Crystal & Space group & Case & Functional & Result \\
\hline
tetragonal Ba$_2$ScO$_3$F & P4/nmm, no. 129 & [001] axis strained by -2.4%, remaining dimensions unchanged & PET-OMat-S (machine-learned potential) & strain energy per atom 3.773 meV/atom; σ (uniaxial, tension positive) -3.044 GPa \\
Cs2AgTaSe4 & Fddd & -1% uniaxial strain along [010] & r²SCAN & strain energy per atom 0.178 meV/atom; σ (uniaxial, tension positive) -0.157 GPa \\
Sc2GaAlN4 & I-4 & +2.4% biaxial strain in the (001) plane & GGA-PBEsol & strain energy per atom 4.402 meV/atom; mean in-plane stress σ$_∥$ (positive = tensile) 2.187 GPa \\
rhombohedral Rb$_2$K$_2$BeAsP & R3m, no. 160 & [11-20] axis strained by -3%, remaining dimensions unchanged & PET-OMat-S (machine-learned potential) & strain energy per atom 2.916 meV/atom; σ (uniaxial, tension positive) -0.873 GPa \\